Computed values

Within r²SCANh, SnZnS2 in P6_3mc is found to have a magnetic moment of 0.00 μB per atom. Within strained cells' stresses (r²SCAN+rVV10), emplectite CuBiS2 is found to have a longitudinal elastic constant supplied to AMSET of 96 GPa.